{"formula": "α-cristobalite SiO2 (101) with silanol number αOH = 4.9 nm⁻² (single silanols)", "case": "surface O atom (bonded to Si, and to Hf of the adsorbate; 0.4 Å below the adsorbate-free surface's top heavy atom) beside the adsorbed product of the step O-Hf(C5H5)(NMe2)2* + H2O → O-Hf(C5H5)(NMe2)(OH)* + HNMe2 (earlier: HfCp(NMe2)3 binds at O-H and loses NMe2 as HNMe2), surface coverage 0.61 nm⁻²", "xc": "r2SCAN on r2SCAN+rVV10 geometries", "remark": "the product may have lower forms", "Bader charge of O (ground state) [e]": -1.48, "Bader charge of O (with the core hole, counting its charge) [e]": -0.85}
{"formula": "hydroxylated wz-ZnO(0001) (5.6 μ-OH nm⁻²)", "case": "surface O atom (bonded to Zn, and to Si of the adsorbate; 0.1 Å above the adsorbate-free surface's top heavy atom) beside the adsorbed product of the step O-H* + SiMe3(NMe2) → O-SiMe3* + HNMe2, surface coverage 0.92 nm⁻²", "xc": "r2SCAN on r2SCAN+rVV10 geometries", "remark": "the slab has an unscreened polarization field; the product may have lower forms", "Bader charge of O (ground state) [e]": -1.50, "Bader charge of O (with the core hole, counting its charge) [e]": -0.91}
{"formula": "hydroxylated monoclinic HfO2(-111), with 2.3 terminal OH and 2.3 bridging OH per nm²", "case": "surface O atom (bonded to H and Hf, and to Al of the adsorbate; 0.1 Å above the adsorbate-free surface's top heavy atom) beside the adsorbed product of the step O-H* + AlEt3 → O-AlEt2* + C2H6, coverage 0.76 per nm²", "xc": "r2SCAN on r2SCAN+rVV10 geometries", "remark": "the product may have lower forms", "Bader charge of O (ground state) [e]": -1.41, "Bader charge of O (with the core hole, counting its charge) [e]": -0.88}
{"formula": "InGaZnO4 (amorphous, bare surface)", "case": "surface O atom (bonded to Ga, and to Si of the adsorbate; 0.3 Å above the adsorbate-free surface's top heavy atom) beside reacted SiH(NMe2)3 (split into C6H18N3Si (on O and Zn) and H (on Ga)), surface coverage 0.86 nm⁻²", "xc": "r2SCAN on r2SCAN+rVV10 geometries", "remark": "one small patch, and a learned potential made the glass; other products may be lower", "Bader charge of O (ground state) [e]": -1.50, "Bader charge of O (with the core hole, counting its charge) [e]": -0.85}
{"formula": "α-Al2O3 (0001) (hydroxylated, bridging OH: 15.3 nm⁻²)", "case": "O atom (in C3H7AlO; bonded to C and Al) of the adsorbed product of the step O-H* + O-AlMe(OiPr)* → (O)2Al(OiPr)* + CH4 (earlier: AlMe2(OiPr) monomer binds at O-H and loses Me as CH4), surface coverage 0.73 nm⁻²", "xc": "r2SCAN on r2SCAN+rVV10 geometries", "remark": "the product may have lower forms", "Bader charge of O (ground state) [e]": -1.41, "Bader charge of O (with the core hole, counting its charge) [e]": -0.77, "adsorbate's gain of Bader electrons with the core hole (which overstates the charge transfer)": 0.12}
{"formula": "HfZrO4", "sg": "Pc", "case": "C on O's site next to N on O's site, polar orthorhombic phase, Hf and Zr in alternate (001) planes, charge +3, on the O site with 2 Hf at 2.04 to 2.13 Å and 1 Zr at 2.17 Å and the O site with 2 Hf at 2.13 to 2.25 Å and 2 Zr at 2.13 to 2.26 Å", "xc": "r²SCAN", "Bader charge of O (one atom 1.8 Å from the defect's centre) [e]": -1.26, "Bader charge of Hf (one atom 2.0 Å from the defect's centre) [e]": 2.55, "Bader charge of Zr (one atom 2.6 Å from the defect's centre) [e]": 2.61, "Bader charge of O (mean over 2 atoms 2.7 Å from the defect's centre) [e]": -1.33, "Bader charge of Hf (one atom 2.8 Å from the defect's centre) [e]": 2.61, "Bader charge of O (one atom 3.0 Å from the defect's centre) [e]": -1.32}
{"formula": "Ru(0001) with one hcp-bound O atom per four top-layer Ru atoms (2×2 periodicity)", "case": "O atom (in O2Ru; bonded to Ru) of reacted RuO4 (split into O2Ru (on Ru) and 2 × O (on Ru)), surface coverage 0.99 nm⁻²", "xc": "r2SCAN on r2SCAN+rVV10 geometries", "remark": "other products may be lower", "Bader charge of O (ground state) [e]": -0.58, "Bader charge of O (with the core hole, counting its charge) [e]": -0.49, "adsorbate's gain of Bader electrons with the core hole (which overstates the charge transfer)": 0.98}
{"formula": "Si2N2O", "sg": "Cmc2_1, no. 36", "case": "antisite O on the N sublattice (ON), charge +1, atom: O with 3 Si at 1.77 to 1.80 Å, part of the defect", "xc": "r²SCAN", "Bader charge of O (ground state) [e]": -1.67, "change in the Bader charge of O (from the perfect crystal) [e]": -0.03}